According to r²SCAN molecular dynamics, one impact of a neutral 25 eV Xe atom on fluorinated monoclinic HfO₂(1̄11) surface with 18.3 F atoms per nm² (normal incidence, b(F) = 1.14 Å and b(Hf) = 1.30 Å, with F 1.0 Å above and Hf 0.5 Å below the top, Ts = 0 K) (remark: the total energy wasn't well conserved; one trajectory, not a mean) has a final Ek(remaining atoms) at t = 369 fs of 6.49 eV, a potential-energy increase ΔEp in the final frame, at 369 fs of 7.73 eV and an energy dissipated by the damping representing the surrounding solid by the end of the 369 fs run of 7.27 eV.
At the r²SCAN molecular dynamics level, one impact of a neutral 25 eV Ar atom on bare a-InGaZnO₄ surface (normal incidence, impact line 1.57 Å from a Ga atom 1.9 Å below the top and 1.76 Å from an O atom 2.2 Å below the top, slab at 0 K) (remark: one trajectory, not a mean; a learned potential made the glass) shows a final Ek(remaining atoms) at t = 280 fs of 8.15 eV, a potential-energy increase ΔEp in the final frame, at 280 fs of 12.07 eV and an energy dissipated by the damping representing the surrounding solid by the end of the 280 fs run of 4.29 eV.
According to r²SCAN molecular dynamics, one impact of a neutral 50 eV Ar atom on GaN(0001) at an Cl coverage of 3/4 relative to the outermost Ga atoms (incident along the normal, on a line that passes 1.65 Å from Cl 1.8 Å above the top and 1.91 Å from Cl 1.8 Å above the top, slab at 0 K) (remark: the total energy wasn't well conserved; one trajectory, not a mean) has a final Ek(remaining atoms) at t = 694 fs of 7.57 eV, a potential-energy increase ΔEp in the final frame, at 694 fs of 17.87 eV and an energy dissipated by the damping representing the surrounding solid by the end of the 694 fs run of 19.22 eV.
According to r²SCAN molecular dynamics, one impact of a neutral 25 eV N atom on adsorbate-free buckled-dimer Si(100)-p(2×2) surface (normal incidence, impact parameter 1.79 Å to a topmost Si and 0.84 Å to a second Si 1.4 Å below the top, T = 0 K) (remark: one trajectory, not a mean) has a final Ek(remaining atoms) at t = 324 fs of 8.23 eV, a potential-energy increase ΔEp in the final frame, at 324 fs of 11.24 eV and an energy dissipated by the damping representing the surrounding solid by the end of the 324 fs run of 5.21 eV.